Within harmonic transition-state theory on RPBE//rev-vdW-DF2, the formation of surface-bound Al(CH3)2 and acac fragments from Al(acac)(CH3)2 adsorbed on the Al/Ir-terminated (110) facet of IrAl (acac: acetylacetonate) (remark: the saddle has no imaginary mode on a rigid slab; the barrier may be far too high, as the path may not begin at the reactant's lowest pose; DFT didn't follow the whole path) is found to have a log10 of the reverse rate coefficient in s⁻¹ per surface site at 300 °C, for unit coverages of the reacting species of 4.0 and a log10 of the reaction probability per incident gas molecule at 300 °C of -23.1. the decomposition of surface-bound Al(CH3)Cl2 to surface-bound Al(CH3)Cl and chlorine adatom on Ni(111) was studied in harmonic transition-state theory on rev-vdW-DF2 (remark: this method missed its lab check on barriers), where its log10 of the reverse rate coefficient in s⁻¹ per surface site at 300 °C, for unit coverages of the reacting species equals 10.9 and its log10 of the reaction probability per incident gas molecule at 300 °C equals 0.0. Within harmonic transition-state theory on RPBE//rev-vdW-DF2, the decomposition of surface-bound SiHI3 to surface-bound SiI3 and hydrogen adatom on Cu(111) (remark: it probably has a faster way to split; no saddle was found on the path; further bonds break past the saddle) is found to have a log10 of the reverse rate coefficient in s⁻¹ per surface site at 300 °C, for unit coverages of the reacting species of 3.9 and a log10 of the reaction probability per incident gas molecule at 300 °C of -9.9. Within harmonic transition-state theory on optB88-vdW//rev-vdW-DF2, the bond-breaking step MoOCl4* → MoOCl3* + Cl* on oxygen-precovered molybdenum (110), 5.3 O nm⁻² (slab cell with a surface area of 1.12 nm²) (remark: the same calculation in rev-vdW-DF2 missed its lab check on clean surfaces' barriers; it may split as it lands; the layer rearranges into a higher form than its reference, and a lower one may exist) is found to have a log10 of the reverse rate coefficient in s⁻¹ per surface site at 300 °C, for unit coverages of the reacting species of 5.4. Within harmonic transition-state theory on r2SCAN+rVV10//rev-vdW-DF2, the decomposition of surface-bound CH3N(CH)CH3 to surface-bound CH3N(C)CH3 and hydrogen adatom on Co(0001) (remark: the same calculation in rev-vdW-DF2 missed its lab check on barriers) is found to have a log10 of the reverse rate coefficient in s⁻¹ per surface site at 300 °C, for unit coverages of the reacting species of 6.5. the reaction H2O* + O* → 2 OH* on Si-terminated PtSi(011) (axes b < a < c) was studied in harmonic transition-state theory on rev-vdW-DF2 (remark: this method missed its lab check on barriers), where its log10 of the reverse rate coefficient in s⁻¹ per surface site at 300 °C, for unit coverages of the reacting species equals -5.6. Within harmonic transition-state theory on optB88-vdW//rev-vdW-DF2, dissociation of adsorbed Al(CH3)2ClI into Al(CH3)2Cl* and I* on Al-terminated Al3Ti(110) (remark: the same calculation in rev-vdW-DF2 missed its lab check on barriers; an adsorbate has partly split) is found to have a log10 of the reverse rate coefficient in s⁻¹ per surface site at 300 °C, for unit coverages of the reacting species of 8.7. the P2(a) → 2 P(a) step on a TaSi2(10-12) slab with Si termination was studied in harmonic transition-state theory on RPBE//rev-vdW-DF2, where its log10 of the reverse rate coefficient in s⁻¹ per surface site at 300 °C, for unit coverages of the reacting species equals 5.9. Within harmonic transition-state theory on optB88-vdW//rev-vdW-DF2, AlH(N(CH3)3)* decomposition to AlH* and N(CH3)3* over Pt(111) (remark: the same calculation in rev-vdW-DF2 missed its lab check on barriers) is found to have a log10 of the reverse rate coefficient in s⁻¹ per surface site at 300 °C, for unit coverages of the reacting species of 6.7. Within harmonic transition-state theory on r2SCAN+rVV10//rev-vdW-DF2, the reaction MoCp(NH)* → Mo(NH)* + (Cp)* on Mo/N-terminated β-Mo2N(001) (remark: the same calculation in rev-vdW-DF2 missed its lab check on barriers; the program warned about an electronic state; the saddle has no imaginary mode on a rigid slab; close to its periodic image, so may depend on the cell's size; a much lower path may exist; DFT didn't follow the whole path) is found to have a log10 of the reverse rate coefficient in s⁻¹ per surface site at 300 °C, for unit coverages of the reacting species of 8.3. Within harmonic transition-state theory on r2SCAN+rVV10//rev-vdW-DF2, H–O bond scission of OH* to H* + O* over the Al termination of Al3Ta(110) (remark: the same calculation in rev-vdW-DF2 missed its lab check on barriers; a lower minimum than the products' lies just after the saddle) is found to have a log10 of the reverse rate coefficient in s⁻¹ per surface site at 300 °C, for unit coverages of the reacting species of 4.5. Within harmonic transition-state theory on RPBE//rev-vdW-DF2, the reaction SiH2F* → SiHF* + H* on Si/Ti-terminated Ti5Si3(0001) (remark: the program warned about an electronic state; its magnetic state may differ from rev-vdW-DF2's) is found to have a log10 of the reverse rate coefficient in s⁻¹ per surface site at 300 °C, for unit coverages of the reacting species of 2.3. the decomposition of surface-bound SiH2Cl2 to surface-bound SiH2Cl and chlorine adatom on Ru(0001) was studied in harmonic transition-state theory on optB88-vdW//rev-vdW-DF2 (remark: the same calculation in rev-vdW-DF2 missed its lab check on barriers; it probably has a faster way to split; no saddle was found on the path; a reactant or product has no intact minimum), where its log10 of the reverse rate coefficient in s⁻¹ per surface site at 300 °C, for unit coverages of the reacting species equals -10.8. Within harmonic transition-state theory on optB88-vdW//rev-vdW-DF2, Al(Me-amd)I2* → Al(Me-amd)I* + I* on the Al/Ni-terminated NiAl(110) surface (Me-amd: N,N'-dimethylacetamidinate) (remark: the same calculation in rev-vdW-DF2 missed its lab check on barriers; an earlier saddle may be higher) is found to have a log10 of the reverse rate coefficient in s⁻¹ per surface site at 300 °C, for unit coverages of the reacting species of 9.2 and a log10 of the reaction probability per incident gas molecule at 300 °C of 0.0. Within harmonic transition-state theory on rev-vdW-DF2, the reaction MoO2Cl* → MoOCl* + O* on Si-terminated tetragonal MoSi2(112) (remark: this method missed its lab check on barriers; the saddle has no imaginary mode on a rigid slab) is found to have a log10 of the reverse rate coefficient in s⁻¹ per surface site at 300 °C, for unit coverages of the reacting species of 4.1. Within harmonic transition-state theory on optB88-vdW//rev-vdW-DF2, SiI3N(C(CH3)(NCH(CH3)2))(CH(CH3)2)* → SiI2N(C(CH3)(NCH(CH3)2))(CH(CH3)2)* + I* on the Ni-terminated δ-Ni2Si(100) surface (axes b < a < c) (remark: the same calculation in rev-vdW-DF2 missed its lab check on barriers; further bonds break past the saddle) is found to have a log10 of the reverse rate coefficient in s⁻¹ per surface site at 300 °C, for unit coverages of the reacting species of -6.1 and a log10 of the reaction probability per incident gas molecule at 300 °C of 0.0. Within harmonic transition-state theory on RPBE//rev-vdW-DF2, the reaction AlH(CH3)2Cl* + Rh(CO)2* → Al(CH3)2Cl* + RhH(CO)2* on the Al/Rh-terminated RhAl(110) surface (remark: the saddle has no imaginary mode on a rigid slab; the barrier may be far too high, as the path may not begin at the reactant's lowest pose) is found to have a log10 of the reverse rate coefficient in s⁻¹ per surface site at 300 °C, for unit coverages of the reacting species of 7.1. the reaction B2* → 2 B* on Si-terminated C54-TiSi2(111) was studied in harmonic transition-state theory on optB88-vdW//rev-vdW-DF2 (remark: the same calculation in rev-vdW-DF2 missed its lab check on barriers; the surface itself rearranges; the saddle has no imaginary mode on a rigid slab; the barrier may be too low, as DFT didn't follow the whole path), where its log10 of the reverse rate coefficient in s⁻¹ per surface site at 300 °C, for unit coverages of the reacting species equals 1.7. Within harmonic transition-state theory on rev-vdW-DF2, the dissociation of adsorbed C2H5 into adsorbed CH3 and CH2 on the Si-terminated (112) surface of tetragonal WSi2 (remark: this method missed its lab check on barriers; the surface itself rearranges) is found to have a log10 of the reverse rate coefficient in s⁻¹ per surface site at 300 °C, for unit coverages of the reacting species of -9.4. the reaction RhCp(CO)2* → Rh(cyclo[CCHCHCHCH])(CO)2* + H* on Rh(111) was studied in harmonic transition-state theory on RPBE//rev-vdW-DF2 (remark: a ligand is bound by another atom than usual; it probably has a faster way to split), where its log10 of the reverse rate coefficient in s⁻¹ per surface site at 300 °C, for unit coverages of the reacting species equals 2.7. the bond scission of adsorbed SiI2OCH3 that gives CH3O* and SiI2* on the Si-terminated (10-12) surface of NbSi2 was studied in harmonic transition-state theory on RPBE//rev-vdW-DF2 (remark: the surface itself rearranges), where its log10 of the reverse rate coefficient in s⁻¹ per surface site at 300 °C, for unit coverages of the reacting species equals 10.3. Within harmonic transition-state theory on rev-vdW-DF2, the reaction Ir(C2H5)(CO)3* → Ir(CO)3* + C2H5* on Ir(111) (remark: this method missed its lab check on barriers; the barrier may be far too high, as the path may not begin at the reactant's lowest pose) is found to have a log10 of the reverse rate coefficient in s⁻¹ per surface site at 300 °C, for unit coverages of the reacting species of 0.4. Within harmonic transition-state theory on RPBE//rev-vdW-DF2, the decomposition of surface-bound WOI4 to surface-bound WOI3 and iodine adatom on W(110) (remark: a reactant or product has no intact minimum) is found to have a log10 of the reverse rate coefficient in s⁻¹ per surface site at 300 °C, for unit coverages of the reacting species of 5.7. Cl loss from adsorbed Si2Cl6 to give SiCl2SiCl3* and Cl* on the Ni/Si termination of NiSi(111) in the presence of preadsorbed Si (2.6 atoms nm⁻²) (slab cell with a surface area of 1.16 nm²) was studied in harmonic transition-state theory on RPBE//rev-vdW-DF2, where its log10 of the reverse rate coefficient in s⁻¹ per surface site at 300 °C, for unit coverages of the reacting species equals -1.8 and its log10 of the reaction probability per incident gas molecule at 300 °C equals -15.3.